First-principles data

formula	space group	system	method	remark	result
gallium antimonide	F-43m	intrinsic-type stacking fault on the (111) plane	LDA on r2SCAN geometries	-	planar fault energy 48.0 mJ/m²
Si	P63/mmc	inclusion of four cubically stacked layers on (0001), both faces together	HSE06 on r2SCAN geometries	not checked against measurements	planar fault energy -131 mJ/m²
scandium trialuminide	Pm-3m	(001) antiphase boundary, R = 1/2[110]	LDA on r2SCAN geometries	the same calculation in r2SCAN missed its lab check	planar fault energy 376 mJ/m²
molybdenum	Im-3m	coherent twin boundary with (112) as the twin plane, ε<sub>∥</sub> = −2% (biaxial, in-plane, tension positive)	RPBE on r2SCAN geometries	not checked against measurements	planar fault energy 508 mJ/m²
gallium nitride	P6<sub>3</sub>mc	IDB* configuration of the (10-10) inversion domain boundary, at an electron carrier density n<sub>e</sub> of 2×10^20 cm^-3	r²SCAN	not checked against measurements	planar fault energy 324 mJ/m²
the intrinsic stacking fault on (111) in a random zinc-blende Ga0.5Al0.5P alloy	-	without segregation	HSE06 on r2SCAN geometries	the same calculation in r2SCAN missed its lab check	fault energy per unit area 29.0 mJ/m²
cadmium sulfide	P6<sub>3</sub>mc	IDB* configuration of the (11-20) inversion domain boundary	LDA on r2SCAN geometries	not checked against measurements	planar fault energy 144 mJ/m²
germanium	P6<sub>3</sub>/mmc	(0001) extrinsic stacking fault	r²SCAN	not checked against measurements	planar fault energy -125 mJ/m²; unrelaxed fault energy -120 mJ/m²
indium arsenide	F-43m	(110) antiphase boundary, offset in-plane from the ideal structure, biaxially tensile-strained by 2% parallel to the plane	PBEsol on r2SCAN geometries	not checked against measurements	planar fault energy 335 mJ/m²
intrinsic stacking fault on the (111) plane of an fcc Ir<sub>0.25</sub>Rh<sub>0.75</sub> random solid solution	-	no segregation	RPBE on r2SCAN geometries	the same calculation in r2SCAN missed its lab check	fault energy per unit area 231 mJ/m²
silicon carbide	P6<sub>3</sub>mc	(0001) lamella of four cubic-stacked layers, upper and lower faces combined	HSE06 on r2SCAN geometries	not checked against measurements	planar fault energy -46.2 mJ/m²
intrinsic stacking fault (ISF) on the (111) plane of random zincblende Ga<sub>0.667</sub>In<sub>0.333</sub>As	-	no segregation	r²SCAN	this method missed its lab check	fault energy per unit area 40.2 mJ/m²
palladium	Fm-3m	coherent twin boundary with (111) as the twin plane, 3% tensile strain normal to the plane, including the work done against the constant normal stress	r²SCAN	not checked against measurements	planar fault energy 59.8 mJ/m²
gallium arsenide	F-43m	coherent twin boundary with (111) as the twin plane, rotational twin, out-of-plane strain of −3%, with the work done against the resulting stress, held constant, included	PBEsol on r2SCAN geometries	not checked against measurements	planar fault energy 31.0 mJ/m²
boron arsenide	F-43m	coherent twin boundary with (111) as the twin plane, rotational twin, n-type, carrier concentration 10×10^20 cm^-3	PBEsol on r2SCAN geometries	not checked against measurements	planar fault energy 16.9 mJ/m²
trinickel silicide	Pm-3m	(111) superlattice intrinsic stacking fault, R = 1/3[-1-12]	LDA on r2SCAN geometries	the same calculation in r2SCAN missed its lab check	planar fault energy 435 mJ/m²